First-principles data

formula; symmetry; case; functional; workfunction [eV]
(11-22) trigonal RuCo2Mg3 surface; P-3m1, #164; -; r2SCAN; 3.43
Pd13S2; P-1; (010) surface; r2SCAN; 4.99
NaFe4N4; I4/m; (310) surface; r2SCAN; 4.72
(11-1) monoclinic Ni2CoV3Si3 surface; P2_1/c, #14; -; r2SCAN; 4.51
TiCo2Be; Fm-3m; (331) surface, no spin; r2SCAN; 4.10
(010) orthorhombic NiCrGdSmSi4 surface; Pmmn, #59; -; r2SCAN; 4.00
(311) orthorhombic Co3Mn2CrB3 surface; Pmma, #51; -; r2SCAN; 4.75
(10-11) trigonal MnW6Nb2 surface; P-3m1, #164; -; r2SCAN; 3.81
LuCuO3; P212121; (010) surface; r²SCAN+U; 6.16
VPd2; Immm; (051) surface; r2SCAN; 4.50
(013) orthorhombic NiCoGe surface; Pnma, #62; -; r2SCAN; 4.83
(110) cubic SnAgSc surface; F-43m, #216; -; r2SCAN; 4.13